Computed values

crystal & symmetry & case & functional & remark & result \\
\hline
clean Cu(111) & - & reaction Hf(OiPr)4 → Hf(OiPr)3* + OiPr* (Hf(OiPr)4 = tetraisopropoxohafnium), surface cell area 1.48 nm² & RPBE//r²SCAN+rVV10 & r2SCAN+rVV10 missed its lab check on barriers & activation barrier (from the adsorbed state) 0.85 eV; transition-state energy (relative to the separated reactants) 2.05 eV \\
Hf(NMe2)4 adsorbed on β-Si3N4(0001) with 6.0 OH and 6.0 NH per nm² & - & coverage 0.67 per nm², intact & r²SCAN+rVV10 & the surface is metastable, as it has a lower form; at best metastable, as a reacted form is lower in r2SCAN+rVV10 & net Bader charge on the adsorbate 0.14 e; vacuum level shift on adsorption -1.25 eV \\
an α-In2Se3-type monolayer of Ga2S3 & - & at +1% biaxial strain, uniform polarization reversal at fixed lattice, starting with the fourfold metal below and sixfold above, s is the path length over all atoms & r²SCAN+rVV10 & not checked against measurements & energy relative to the start at s = 2.09 Å 73.0 meV per 5-atom cell \\
diamond cubic Si & No. 227 & (F$_{\mathrm{i}}$–As$_{\mathrm{Si}}$) defect complex, 0 charge state, C_3v configuration & RPBE at r²SCAN's lattice & - & bond length F-Si (at the defect, 64-site cell) 1.818 Å \\
amorphous In-Ga-Zn oxide (In:Ga:Zn = 1:1:4) & - & O atom (bonded to 2 In and 2 Zn; 3.17 Å from the defect) at an O vacancy holding one H (charge +1; as H on metal; the missing O was bonded to 1 In and 2 Zn; nearest metals Zn at 1.8 Å, In at 2.0 Å, Zn at 3.0 Å, Zn at 3.1 Å and Ga at 3.1 Å) & DFT-r2SCAN & not checked against measurements; a learned potential made the glass; without the cell's charged background, about 0.2 eV higher per unit of positive charge; with the core hole its sign may differ & initial-state O 1s binding-energy shift (relative to its element's mean in the defect-free film) 0.41 eV; initial-state O 1s binding-energy shift (relative to the same atom without the defect) 0.16 eV \\
the reactant complex of the gas-phase reaction HfI4 + cyclo[OSiH2OSiH2OSiH2] → Hf(OSiH2OSiH2OSiH2I)I3 & - & singlet; second reactant: a molecular model of a siloxane ring of three Si; surface modeled: silica & ωB97X-D3(BJ) & - & Si-I distance (bond that the reaction forms) 3.45 Å; Si-I Mayer bond order (bond that the reaction forms) 0.08 \\
Cl$_{2}$ adsorbed on silanol-terminated α-quartz SiO$_{2}$(0001), 9.7 geminal Si–OH nm⁻² & - & molecularly adsorbed at 0.70 per nm² & rev-vdW-DF2//r²SCAN+rVV10 & the same calculation in r2SCAN+rVV10 missed its lab check & adsorption energy (negative if bound) -0.21 eV \\
amorphous 10:1:1 indium-gallium-zinc oxide & - & In atom (bonded to 5 O; 3.88 Å from the defect) at interstitial H (charge -1; as H on metal; nearest metals In at 1.7 Å, In at 2.2 Å, Zn at 2.3 Å, Zn at 3.4 Å and In at 3.5 Å) & DFT-r2SCAN & not checked against measurements; a learned potential made the glass; usually not the lowest form at this charge; includes a lasting rearrangement of the glass; without the cell's charged background, about 0.2 eV higher per unit of positive charge; with the core hole its sign may differ & initial-state In 1s binding-energy shift (relative to its element's mean in the defect-free film) -0.05 eV; initial-state In 1s binding-energy shift (relative to the same atom without the defect) 0.22 eV \\
solid Ga(NMe3)H3 & - & molecular crystal, space group R3 & r²SCAN-D4//rev-vdW-DF2 & the same calculation in rev-vdW-DF2 missed its lab check on differences between like compounds & static sublimation energy (no vibrations) 64.5 kJ/mol; sublimation enthalpy at 298 K 59.5 kJ/mol; D4 dispersion part of the static sublimation energy 30.5 kJ/mol \\
cubic perovskite O$_{3}$SrTi & - & Cu$_{\mathrm{Sr}}$ & DD-RSH-CAM & - & distance from the Cu atom to its nearest neighbour, O (charge +1) 1.80 Å; displacement of the Cu atom from the lattice site (charge +1) 1.50 Å; distance from the Cu atom to its nearest neighbour, O (charge 0) 1.95 Å; displacement of the Cu atom from the lattice site (charge 0) 1.33 Å; distance from the Cu atom to its nearest neighbour, O (charge -1) 2.22 Å; displacement of the Cu atom from the lattice site (charge -1) 0.72 Å \\
surface-hydroxylated m-HfO$_{2}$($\bar{1}$11) (2.3 OH_t and 2.3 OH_br per nm²) & - & Zr atom (in Cl3Zr; bonded to 3 Cl, and to 3 O of the surface) of the adsorbed product of the step O-H* + ZrCl4 → O-ZrCl3* + HCl, θ = 0.76 nm⁻² & HSE06 ΔSCF on r²SCAN+rVV10 geometries & not checked against measurements; the product may have lower forms; less sure for a transition metal in a compound & core-level Zr 3d5/2 binding-energy shift (relative to Zr bonded to 4 Cl in gaseous ZrCl4) -2.08 eV \\
NiPW & No. 189 & at the r2SCAN equilibrium geometry & LAK & - & product ρλ of resistivity and mean free path (constant mean free path, along a) 15.5 ×10⁻¹⁶ Ω m²; product ρλ of resistivity and mean free path (constant mean free path, along c) 16.4 ×10⁻¹⁶ Ω m²; product ρλ of resistivity and mean free path (constant mean free path, from the conductivity's mean over directions) 15.8 ×10⁻¹⁶ Ω m² \\